When a NiGe contact to H-terminated diamond(111) is calculated with r2SCAN with HSE06 band edges (remark: this method failed its lab check), the ΦBn is 4.80 eV and the ΦBp is 0.50 eV.
We ran r2SCAN+rVV10 with HSE06 band edges on the Cr(110)–β-silicon nitride-type Si3N4(10−10) interface and found that its ΦBn is 3.27 eV.
When the Cr/ZrO2 interface is calculated with DFT (r2SCAN) (remark: a learned potential made the glass; this method failed a lab check: effective work function on HfO₂), the metal gate effective work function is 4.080 eV.
We ran r2SCAN with hybrid band edges on a Hf0.6Mg0.4O1.6 gate dielectric on GaN (remark: a learned potential made the glass) and found that its hole tunneling barrier is 1.296 eV.
When Ti5Si3 on AlGaN2(000-1) is calculated with r2SCAN with HSE06 band edges (remark: this method failed its lab check), the ΦBn is 1.45 eV and the ΦBp is 2.74 eV.
When a HfSi contact to CdTe(001) is calculated with DFT (r2SCAN), the γ_int is 0.68 J m-2.
We ran r2SCAN+rVV10 with HSE06 band edges on MoSe2(0001) on top of Te(10-10) and found that its valence-band offset (MoSe2 minus Te) is -0.74 eV and its conduction-band offset (MoSe2 minus Te) is 0.25 eV.
We ran HSE06 with spin–orbit coupling on the interface of In0.3125Al0.375Ga0.3125As with Al0.125Ga0.875As0.375Sb0.625, coherently strained to (001)-oriented InP and found that its conduction-band offset (Al0.125Ga0.875As0.375Sb0.625 minus In0.3125Al0.375Ga0.3125As) is 0.270 eV, its valence-band offset (In0.3125Al0.375Ga0.3125As minus Al0.125Ga0.875As0.375Sb0.625) is -0.626 eV, its calculated band gap of In0.3125Al0.375Ga0.3125As is 1.184 eV and its calculated band gap of Al0.125Ga0.875As0.375Sb0.625 is 0.828 eV.
When a Sm contact to InAs(110) is calculated with r2SCAN with HSE06 band edges (remark: this method failed a lab check: a barrier's change between two contacts on one III–V crystal; this method failed a lab check: a barrier's change between two nitrides or other such compounds on Si or Ge; 4f levels left out), the ΦBn is -0.60 eV and the ΦBp is 0.85 eV.
We ran hybrid DFT (HSE06) on NiGe(101)/Ge(111) interface with In substituted for Ge (1.79×10¹⁴ cm⁻²) (remark: an idealized interface; the same calculation in r2SCAN failed its lab check) and found that its n-type SBH is 0.57 eV and its valence-band Schottky barrier is 0.18 eV.
When the Ag(111)–WO3(010) interface is calculated with r2SCAN+rVV10 (remark: this method failed a lab check: a work of adhesion's change between two substrates), the work of separation W_sep is 0.63 J m-2, the work of adhesion (limited to the metal's work of cohesion) is 0.63 J m-2 and the contact angle is 120 degrees.
We ran DFT (r2SCAN) on a Pt3Pb contact to β-Ga2O3(001) and found that its γ_int is 1.51 J m-2.